ω-Zr, (0001) surface plane, 11.4 Å film by rVV10 → workfunction 3.70 eV; vs experimental value: Zr (α, P63/mmc): work function = 4.05 eV
Ti2AsPCl2 in Pm by PBE+D3(BJ) → volume 19.9 Å³ per atom
InGaAl4N6 in Cm by PET-MAD-S 1.6 (machine-learned potential) → VRH shear modulus G 109.5 GPa, modulus of elasticity (Hill average) 275.4 GPa, highest phonon frequency at q = 0 for the cell used in the calculation 776.8 cm^-1, excess enthalpy over a mechanical mixture of Cm GaAl<sub>2</sub>N<sub>3</sub> and Cm InAl<sub>2</sub>N<sub>3</sub> 15.43 meV atom⁻¹
WIr3O8 in Cmmm, As substituting for O (site 1 of 3), 1 in 16 by PBEsol → DOS near E<sub>F</sub> (about ±0.4 eV) 0.409 states/eV per atom
wurtzite HgS by PBE0 → calculated largest gap near E<sub>F</sub> 1.386 eV, calculated gap between the highest occupied and lowest unoccupied levels 1.386 eV; vs experimental value: HgS (P3121): band gap = 2.1 eV (red form)
Cd<sub>3</sub>SSe<sub>2</sub> in Cm, monoclinic, v<sub>Cd</sub><sup>×</sup> (site 4 of 6), 36-atom cell, from the pure elements by MACE-MPA-0 (machine-learned potential) → E<sub>f</sub> 2.18 eV
ordered AlP<sub>0.5</sub>As<sub>0.5</sub> in R3m, rhombohedral, (11-20) surface plane, 11.8 Å film by HSE06 → calculated energy gap 1.75 eV
Hg2In in I4/mmm, (100) surface, 7.3 Å film by PBEsol → calculated energy gap 0.00 eV